With LAK on r²SCAN geometries, we obtain for hexagonal SiC (4H, P6₃mc) with 3.0×10²¹ Mg atoms/cm³ occupying 6.25% of the C positions (periodic array of neutral dopants, site beside 4 Si (quasi-cubic), at the undoped r2SCAN lattice, site symmetry 1, no spin-orbit coupling) (remark: not checked against measurements; the structure may be peculiar to so small a cell; another form is close in energy, and other methods may prefer it) a calculated band center of the lowest impurity band in the band gap, measured from the valence band maximum of 1.08 eV, a calculated lower edge of the lowest in-gap impurity band relative to the VBM of 0.50 eV, a calculated E_IB,top − E_VBM for the lowest in-gap impurity band of 1.51 eV, a filling of the first impurity band in the gap of 100 %, a Mg-projected weight of the lowest gap impurity band of 5 % and a weight on Mg neighbor sites of the lowest-lying impurity band in the gap of 51 %.
With LAK on r²SCAN geometries, we obtain for MgZnO2 (Pmc21) with Ge on 12.5% of the Zn sites (2.6×10²¹ cm⁻³) (ordered alloy, periodic array of neutral dopants, at the undoped r2SCAN lattice, site symmetry m, no spin-orbit coupling) (remark: not checked against measurements; the host is distorted throughout the cell; another form is close in energy, and other methods may prefer it) a calculated band center of the lowest impurity band in the band gap, measured from the valence band maximum of 0.22 eV, a calculated lower edge of the lowest in-gap impurity band relative to the VBM of 0.08 eV, a calculated E_IB,top − E_VBM for the lowest in-gap impurity band of 0.30 eV, a filling of the first impurity band in the gap of 100 %, a Ge-projected weight of the lowest gap impurity band of 7 % and a weight on Ge neighbor sites of the lowest-lying impurity band in the gap of 22 %.